Calculated properties

Compound & Space group & Theory & Reflectivity at 450 nm [%] & Reflectivity at 550 nm [%] & Reflectivity at 633 nm [%] & Reflectivity at 650 nm [%] \\
\hline
LaPdGe2 & Cmcm & r²SCAN & 45 & 50 & 50 & 51 \\